Computed values

crystal  case  functional  remark  Bader atomic charge on the reacting O centre at the saddle point [e]  Bader atomic charge on the reacting Ga centre at the saddle point [e]  Bader atomic charge on the reacting C centre at the saddle point [e]  Bader atomic charge on the reacting N centre at the saddle point [e]
α-cristobalite SiO₂(101) slab with 4.9 single Si–OH groups per square nanometer of surface  reaction O-GaMe2* + Me2NNH2 → O-GaMe(NHNMe2)* + CH4 (co-reactant's ligand exchange; following O-H* + GaMe3 → O-GaMe2* + CH4; the grafted Ga is bonded to one O and one OH of the surface), simulation cell of area 1.63 nm²  r²SCAN+rVV10  charges from the smooth valence density  -1.49  1.58  -0.54  -0.99